Simulation summary

crystal	space group	system	theory	remark	result
HfNiSi	R-3m	-	HSE06 hybrid DFT	-	computed widest DOS gap near the Fermi level E$_{F}$ 0.341 eV; computed E$_{gap}$ (HOMO-LUMO) 0.341 eV
MnRuCoSi	F-43m	(110) surface, 6.1 Å film	DFT (PBEsol)	-	total magnetic moment per atom 0.89 μB per atom
Nb$_{2}$W$_{3}$MoC$_{6}$	Pmm2	P replacing C (site 4 of 6), doped with 16.7% phosphorus	DFT (PBEsol)	-	electronic DOS in a window of about ±0.4 eV centered on the Fermi energy 0.354 states/eV per atom
CaZrMn$_{4}$Si$_{4}$	P4/mmm	Sc replacing Zr, 1 of 4 replaced	HSE06 hybrid DFT	doubtful: it includes the strain energy of another functional's geometry	substitution energy 0.08 eV
wurtzite AlN	P63mc	Ru substituting for Al, 1 in 36	M06-SX	-	computed E$_{gap}$ (HOMO-LUMO) 0.000 eV; total magnetic moment per cell 1 μB; largest atomic spin magnetic moment 0.726 μB
MgLaRu	P31m	Au replacing Ru (next to 3 La and 6 Mg), 1 of 9 replaced	r2SCAN+rVV10	-	electronic DOS in a window of about ±0.4 eV centered on the Fermi energy 0.510 states/eV per atom
SrPd$_{2}$Ge$_{2}$ (100)	I4/mmm	d$_{slab}$ = 6.6 Å	PET-OMat-S (machine-learned potential)	-	specific surface energy 0.76 J/m2
SrCuCo2F8	Cmmm, no. 65	(010) surface, 3.6 Å film	r2SCAN meta-GGA	-	specific surface energy 0.47 J/m2